{"compound": "B-Ta2O5", "system": "Sn dopant on a Ta site", "method": "DD-RSH-CAM", "remark": "this method missed its lab check on levels", "zero phonon line (electron capture at charge 0) [eV]": 3.82, "relaxation energy (electron capture at charge 0) [eV]": 1.79, "mean phonon energy (electron capture at charge 0) [meV]": 50, "lower bound on the Huang Rhys factor (electron capture at charge 0)": 35.9, "classical barrier to nonradiative capture (electron capture at charge 0) [eV]": 0.58, "emission peak if radiative (electron capture at charge 0) [eV]": 2.03}
{"compound": "the third transition state in the aqueous cleavage of the Sc-N bond of Sc(OH)2(H2O)-NHSc(OH)2(H2O) (a cluster model of ScN) by HF2⁻", "system": "3 further explicit waters, etchant at 1 mol/L, a path on which the metal first binds the new group; at this point: Sc-N breaks and H transfer", "method": "ωB97M-V/SMD//B3LYP-D4", "Sc-N Wiberg bond order (bond to the leaving group)": 0.11, "intrinsic atomic orbital charge on the central Sc [e]": 1.44, "intrinsic atomic orbital charge on the leaving N [e]": -1.03}
{"compound": "wurtzite-structure GaN with 41.7% of its cation sites occupied by Lu", "system": "fully relaxed, single Ga28Lu20N48 SQS", "method": "r2SCAN+rVV10", "effective coordination number of Ga": 3.9, "mean bond length of Ga [Å]": 1.976, "effective coordination number of Lu": 4.0, "mean bond length of Lu [Å]": 2.170, "effective coordination number of N": 3.7, "mean bond length of N [Å]": 2.034}
{"compound": "silicon (100)-(2×1) with a single chlorine on each dimer atom", "system": "etch step (*Ge)2SiCl2 + Cl(g) → (*Ge)SiCl3 + *Ge• (Cl• breaking the Si-Ge back bond, from the Si side; once the site has reacted with 1 Cl2; Ge in place of two of the site's Si neighbours), surface area of 1.18 nm² per cell", "method": "RPBE//r2SCAN+rVV10", "remark": "not checked against measurements; includes the strain of a crowded layer; the path was followed in a higher electronic state; without the halogen atom's spin-orbit coupling", "reaction energy (from the separated reactants to the product) [eV]": -2.06}
{"compound": "bare (110) face of NiAl", "system": "N atom (bonded to 2 C and Hf; one of 2 alike) of intact adsorbed Hf(NMe2)4, at a coverage of 1.08/nm²", "method": "r2SCAN on r2SCAN+rVV10 geometries", "remark": "the hole is probably overscreened in this small cell", "Bader charge of N (with the core hole, counting its charge) [e]": -1.19, "adsorbate's gain of Bader electrons with the core hole (which overstates the charge transfer)": 0.58}
{"compound": "Ia-3 In2O3 containing 1.9×10²¹ Lu atoms/cm³ in place of 6.25% of the In atoms", "system": "periodic array of neutral dopants, site beside 6 O, at the undoped r2SCAN lattice, site symmetry 2", "method": "r²SCAN", "remark": "not checked against measurements; another form is close in energy, and other methods may prefer it", "mean nearest-neighbor distance of Lu [Å]": 2.201, "shortest nearest-neighbor distance of Lu [Å]": 2.153, "longest nearest-neighbor distance of Lu [Å]": 2.253, "displacement of Lu from the lattice site [Å]": 0.01, "mean nearest-neighbor distance of the replaced atom in the undoped host [Å]": 2.189, "mean linear lattice strain if the cell were freed [%]": 0.082}
{"compound": "R-stacked bilayer WSe2 sliding from the AbA BcB to the AbA CaC configuration", "system": "out-of-plane pressure of 1 GPa, stacking labeled bottom to top, anions in uppercase", "method": "LDA", "remark": "the same calculation in r2SCAN+rVV10 missed its lab check", "width of a shear domain wall (Frenkel-Kontorova model) [nm]": 3.25}
{"compound": "amorphous oxide with a metal composition of In:Ga:Zn = 4:2:3", "system": "O atom (bonded to 2 Ga and 2 Zn; 2.99 Å from the defect) at an O vacancy holding one H (charge +1; as H on metal; the missing O was bonded to 1 In, 1 Ga and 2 Zn; nearest metals Zn at 1.9 Å, Zn at 2.0 Å, Ga at 2.9 Å, Ga at 3.0 Å and In at 3.7 Å)", "method": "HSE06 on r2SCAN geometries", "remark": "such values missed their lab check; a learned potential made the glass; includes a lasting rearrangement of the glass; the sign means little, as η is near 1", "quadrupole coupling C_Q of ¹⁷O [MHz]": 2.67}
{"compound": "a-InGaZnO4 obtained at a quenching rate of 3 K ps⁻¹", "system": "Ga atom (neighbours O at 1.80, 1.81 and 1.88 Å; H at 1.61 Å; nearest metal Ga at 3.01 Å; 1.61 Å from the defect) at an O vacancy holding one H (charge +1; as H on metal; the missing O was bonded to 2 In and 1 Ga; nearest metals Ga at 1.8 Å, In at 2.0 Å, In at 2.4 Å, Zn at 3.2 Å and Zn at 3.3 Å)", "method": "r2SCAN ΔSCF", "remark": "not checked against measurements; a learned potential made the glass; without the cell's charged background, about 0.2 eV higher per unit of positive charge", "core-level Ga 2p binding-energy shift (relative to its element's mean in the defect-free film) [eV]": 0.45}
{"compound": "adsorbed Al(acac)(CH3) on molybdenum (321)", "system": "acac: acetylacetonate", "method": "rev-vdW-DF2", "remark": "this method missed its lab check", "formation energy (against Al(s), CH4(g), H2O(g) and H2(g)) [eV]": 0.99}
{"compound": "a-HfO2 with an OH site density of 6.7 sites/nm²", "system": "reaction [C4H10O3P]H* + Hf(OtBu)4 → [C4H10O3P]Hf(OtBu)3* + tBuOH (Hf(OtBu)4 = tetrakis(tert-butoxo)hafnium) at a full inhibitor layer of butylphosphonic acid (bound by BuPO3H2 + OH* → PC4H10O3* + H2O; 3.3 per nm²), A = 1.19 nm² per cell", "method": "rev-vdW-DF2//r2SCAN+rVV10", "remark": "not checked against measurements; one patch of a glass that a learned potential made", "transition-state energy (relative to the separated reactants) [eV]": 0.66, "reaction energy (from the separated reactants to the adsorbed products) [eV]": 0.53, "reaction energy (from the separated reactants to the separated products) [eV]": 0.74}
{"compound": "amorphous oxide with a metal composition of In:Ga:Zn = 3:2:1", "system": "O atom (neighbours Ga at 1.93 Å (which has 4 O), In at 2.25 Å (6 O), Zn at 2.25 Å (5 O), In at 2.32 Å (5 O), In at 2.55 Å (6 O); 2.96 Å from the defect) at an O vacancy (charge +1; the missing O was bonded to 1 In, 1 Ga and 1 Zn; nearest metals In at 2.2 Å, Ga at 2.5 Å, Zn at 2.6 Å, Zn at 2.7 Å and In at 3.4 Å)", "method": "HSE06 on r2SCAN geometries", "remark": "a learned potential made the glass; it may ionize in a larger cell; this form is never the stable one in HSE06", "net s spin on the atom (in its PAW sphere) [electrons]": 0.015, "net p spin on the atom (in its PAW sphere) [electrons]": 0.019}